First-principles data

DFT (r2SCAN) run on ZrNb2C2 (Immm) finished: V/N = 14.2 Å³/atom
HSEsol run on BaLu2Te4 (Pnma) finished: computed VBM–CBM gap = 1.21 eV